First-principles data

compound  functional  result
Fm-3m strontium sulfide (100) with a Fm-3m barium fluoride (110) overlayer  r²SCAN+rVV10 with HSE06 band edges  hole barrier from BaF2 into SrS -4.84 eV; electron barrier from SrS into BaF2 0.576 eV
Pnma molybdenum trioxide (100) with a Fm-3m barium fluoride (111) overlayer  r²SCAN+rVV10 with HSE06 band edges  hole barrier from BaF2 into MoO3 0.660 eV; electron barrier from MoO3 into BaF2 6.29 eV
Cmcm BaPdS2(110) with a F-43m zinc telluride (110) overlayer  r²SCAN+rVV10 with HSE06 band edges  hole barrier from ZnTe into BaPdS2 0.378 eV; electron barrier from BaPdS2 into ZnTe 1.21 eV
Fm-3m nickel oxide (100) with a Pnma strontium hafnate (010) overlayer  r²SCAN+rVV10 with HSE06 band edges  hole barrier from SrHfO3 into NiO -1.24 eV; electron barrier from NiO into SrHfO3 -0.123 eV
Pbam calcium orthostannate (101) with a P42/mnm tin dioxide (110) overlayer  r²SCAN+rVV10 with HSE06 band edges  hole barrier from SnO2 into Ca2SnO4 -1.60 eV; electron barrier from Ca2SnO4 into SnO2 -3.22 eV
Cmcm Sr3Sn2O7(100) with a Fd-3m magnesium aluminate (100) overlayer  r²SCAN+rVV10 with HSE06 band edges  hole barrier from MgAl2O4 into Sr3Sn2O7 -0.828 eV; electron barrier from Sr3Sn2O7 into MgAl2O4 2.31 eV
Cc bismuth scandate (010) with a Fd-3m magnesium orthogermanate (110) overlayer  r²SCAN+rVV10 with HSE06 band edges  hole barrier from Mg2GeO4 into BiScO3 -0.922 eV; electron barrier from BiScO3 into Mg2GeO4 0.741 eV
P3121 BaZnO2(0001) on Fd-3m MgAl2O4(111)  r²SCAN+rVV10 with HSE06 band edges  hole barrier from BaZnO2 into MgAl2O4 1.02 eV; electron barrier from MgAl2O4 into BaZnO2 -2.27 eV
Fm-3m potassium bromide (100) with a Fm-3m sodium iodide (100) overlayer  r²SCAN+rVV10 with HSE06 band edges  hole barrier from NaI into KBr 1.27 eV; electron barrier from KBr into NaI 0.224 eV
F-43m gallium arsenide (110) with an I-42d copper indium diselenide (110) overlayer  r²SCAN+rVV10 with HSE06 band edges  hole barrier from CuInSe2 into GaAs -0.277 eV; electron barrier from GaAs into CuInSe2 -0.841 eV
I41/a barium molybdate (001) with a R-3m AgScO2(0001) overlayer  r²SCAN+rVV10 with HSE06 band edges  hole barrier from AgScO2 into BaMoO4 3.51 eV; electron barrier from BaMoO4 into AgScO2 1.51 eV
Pnma yttrium orthoferrite (001) with a Fm-3m calcium fluoride (110) overlayer, lattice match 2  r²SCAN+rVV10 with HSE06 band edges  hole barrier from CaF2 into YFeO3 -3.84 eV; electron barrier from YFeO3 into CaF2 2.02 eV